Simulation summary

| Formula | Symmetry | Functional | Average volume per atom [Å^3/atom] |
|---|---|---|---|
| thallium niobium selenide (Tl3NbSe4) | I-43m, No. 217 | PBEsol | 30 |